dicobalt nitride, (100) film, about 8 Å thick, with Ir for the outermost Co
functional: vdW-DF3-opt1
WF: 5.43 eV

Mg2Zn3S4Se in Cm, no. 8
functional: OFR2
electron effective mass m*: 0.20 m0

Ti2Nb2C3N(11-20) surface in R-3m, no. 166, 4.6 Å film
functional: SevenNet-0 (machine-learned potential)
specific surface energy: 2.85 J/m2

LaSnSe(100) surface in I4/mmm, no. 139, 4.2 Å film
functional: LDA
WF: 4.74 eV

Mg2V3O8 in C2/m, (100) surface, 14.6 Å film
functional: PET-OMat-S (machine-learned potential)
specific surface energy: 0.76 J/m2

ZnRu7Si8 in Fd-3m, no. 227, far pair
functional: HSE06
remark: doubtful: it includes the strain energy of another functional's geometry
pair interaction energy E_int (negative values indicate attraction): -0.109 eV

KRb3Ge2I8 in Amm2, no. 38
functional: PBEsol+D3
calculated VBM–CBM gap: 0.97 eV

Sc3AsSe in P2_1/m, no. 11
functional: PBEsol
calculated VBM–CBM gap: 0.00 eV